First-principles data

r²SCAN predicts that the (100) facet of MgRh₂Zn₂ (P4/mbm) (3.4 Å film) has a near-Fermi-level density of states (DOS, window half-width ≈ 0.2 eV) of 0.440 states/eV per atom.
GGA-PBEsol predicts that the (112̄0) facet of Zr₂VC (P6₃/mmc) (8.0 Å film) has a near-Fermi-level density of states (DOS, window half-width ≈ 0.2 eV) of 0.943 states/eV per atom.
GGA-PBEsol predicts that the (101̄0) facet of Hf₂NbC₃ (P3̄m1) (11.1 Å film) has a near-Fermi-level density of states (DOS, window half-width ≈ 0.2 eV) of 0.344 states/eV per atom.
GGA-PBEsol predicts that Fe3CoPtNi (P4mm) has a near-Fermi-level density of states (DOS, window half-width ≈ 0.2 eV) of 0.969 states/eV per atom, a spin polarisation near the Fermi level of -63.94 % and a maximum atom-resolved spin moment of 2.755 Bohr magnetons.
HSE12s+SOC predicts that a (100) film of SrPd4Si4 (about 8 Å thick (on the ordered crystal's own axes), with Pt for the outermost Pd) has a near-Fermi-level density of states (DOS, window half-width ≈ 0.2 eV) of 0.252 states/eV per atom.
GGA-PBEsol gives HfZrAuAg (P4mm) a near-Fermi-level density of states (DOS, window half-width ≈ 0.2 eV) of 0.515 states/eV per atom, an average electron speed at the Fermi level of 4.778 10⁵ m/s, a shear modulus (VRH average) of 61.18 GPa, a modulus of elasticity (Hill average) of 160.0 GPa, a second-order elastic constant C11 of 185.5 GPa and a second-order elastic constant C12 of 117.8 GPa.
GGA-PBEsol gives PdAu6In2 (C2/m) a near-Fermi-level density of states (DOS, window half-width ≈ 0.2 eV) of 0.288 states/eV per atom.
DFT-LDA gives the (100) facet of Pd₃Au (I4/mmm) (3.9 Å film) a near-Fermi-level density of states (DOS, window half-width ≈ 0.2 eV) of 2.004 states/eV per atom.
GGA-PBEsol gives the (010) facet of W₂MoVO₈ (Cmm2) (6.8 Å film) a near-Fermi-level density of states (DOS, window half-width ≈ 0.2 eV) of 0.341 states/eV per atom, a spin polarisation near the Fermi level of 3.83 % and a maximum atom-resolved spin moment of 0.522 Bohr magnetons.
DFT-LDA gives the (110) surface of Sc5MnCu4 (P4/mmm) (6.7 Å film) a near-Fermi-level density of states (DOS, window half-width ≈ 0.2 eV) of 1.142 states/eV per atom and a maximum atom-resolved spin moment of 3.685 Bohr magnetons.
GGA-PBEsol gives a (10-10) film of Zr2NiZn3 (about 9 Å thick (on the ordered crystal's own axes), with Ag for the outermost Zn) a near-Fermi-level density of states (DOS, window half-width ≈ 0.2 eV) of 0.976 states/eV per atom, a spin polarisation near the Fermi level of 7.04 % and a maximum atom-resolved spin moment of 0.334 Bohr magnetons.
HSE predicts that the (100) surface of Ti2RuNiGe2 (Pmn21) (3.8 Å film) has a near-Fermi-level density of states (DOS, window half-width ≈ 0.2 eV) of 0.416 states/eV per atom.
vdW-DF2 gives the (110) surface of Ir2CoPt (P4mm) (7.6 Å film) a near-Fermi-level density of states (DOS, window half-width ≈ 0.2 eV) of 1.558 states/eV per atom, a spin polarisation near the Fermi level of -11.97 % and a maximum atom-resolved spin moment of 1.468 Bohr magnetons.
optB88-vdW gives a (101̄0) thin film of Rh₂In₂Sn (about 8 Å thick (on the ordered crystal's own axes), with Ga for the outermost In) a near-Fermi-level density of states (DOS, window half-width ≈ 0.2 eV) of 0.516 states/eV per atom.
DFT-LDA predicts that DyAu2Al2 (P4/nmm) has a near-Fermi-level density of states (DOS, window half-width ≈ 0.2 eV) of 3.714 states/eV per atom, a spin polarisation near the Fermi level of -88.40 % and a maximum atom-resolved spin moment of 4.640 Bohr magnetons.
r²SCAN gives the (110) surface of Sc3CoIn2 (P4/mmm) (6.7 Å film) a near-Fermi-level density of states (DOS, window half-width ≈ 0.2 eV) of 0.691 states/eV per atom, a spin polarisation near the Fermi level of 9.79 % and a maximum atom-resolved spin moment of 1.609 Bohr magnetons.
HISS predicts that a (112̄0) thin film of IrB (about 14 Å thick, with Ni for the outermost Ir) has a near-Fermi-level density of states (DOS, window half-width ≈ 0.2 eV) of 0.185 states/eV per atom.
N12 predicts that the (100) surface of Cs2IrCl4Br2 (I4/mmm) (3.7 Å film) has a near-Fermi-level density of states (DOS, window half-width ≈ 0.2 eV) of 0.944 states/eV per atom, a spin polarisation near the Fermi level of -87.75 % and a maximum atom-resolved spin moment of 0.582 Bohr magnetons.
HSEsol predicts that the (110) facet of Y₂RuNi (Fm3̄m) (7.1 Å film) (remark: doubtful) has a near-Fermi-level density of states (DOS, window half-width ≈ 0.2 eV) of 0.469 states/eV per atom.
SG4 predicts that Ca₅AuZn₄ (P4/mmm) has a near-Fermi-level density of states (DOS, window half-width ≈ 0.2 eV) of 0.687 states/eV per atom.
DFT-LDA predicts that YRh₂Zn₂ (P4/mbm) has a near-Fermi-level density of states (DOS, window half-width ≈ 0.2 eV) of 0.320 states/eV per atom.
GGA-PBEsol gives the (100) facet of YZn₂Ga₂ (I4/mmm) (10.1 Å film) (remark: doubtful) a near-Fermi-level density of states (DOS, window half-width ≈ 0.2 eV) of 0.527 states/eV per atom.
DFT-LDA predicts that the (100) surface of MgNi2P2 (I4/mmm) (9.6 Å film) (remark: doubtful) has a near-Fermi-level density of states (DOS, window half-width ≈ 0.2 eV) of 0.488 states/eV per atom.
r²SCAN predicts that the (101̄0) facet of Y₂RhGa₃ (P6₃/mmc) (14.2 Å film) has a near-Fermi-level density of states (DOS, window half-width ≈ 0.2 eV) of 0.432 states/eV per atom.
r2SCAN+SOC gives the (100) facet of Ir₄Al (I4/m) (9.0 Å film) a near-Fermi-level density of states (DOS, window half-width ≈ 0.2 eV) of 0.836 states/eV per atom.
HSE predicts that the (112̄0) facet of YSc₂Pd₄Zn (R3̄m) (6.8 Å film) has a near-Fermi-level density of states (DOS, window half-width ≈ 0.2 eV) of 0.475 states/eV per atom.
r²SCAN gives the (100) facet of Ag₂CuSn (Pmmn) (6.9 Å film) (remark: doubtful) a near-Fermi-level density of states (DOS, window half-width ≈ 0.2 eV) of 0.307 states/eV per atom.
HSE predicts that the (112̄0) facet of Hf₄SnC₂Se (P6̄m2) (5.0 Å film) has a near-Fermi-level density of states (DOS, window half-width ≈ 0.2 eV) of 0.488 states/eV per atom.
HSE12s gives the (001) facet of Ta₅NbMo₆ (Immm) (20.3 Å film) a near-Fermi-level density of states (DOS, window half-width ≈ 0.2 eV) of 0.627 states/eV per atom.
rev-vdW-DF2 predicts that the (010) facet of Hf₂MoPtSi₂ (Pmc2₁) (15.4 Å film) has a near-Fermi-level density of states (DOS, window half-width ≈ 0.2 eV) of 0.773 states/eV per atom.
r²SCAN predicts that Z phase (TaCrN) has a near-Fermi-level density of states (DOS, window half-width ≈ 0.2 eV) of 0.346 states/eV per atom.
r2SCAN+D3(BJ)-ATM predicts that Sc₂Ag₃Ga₂ (Cmmm) has a near-Fermi-level density of states (DOS, window half-width ≈ 0.2 eV) of 0.521 states/eV per atom.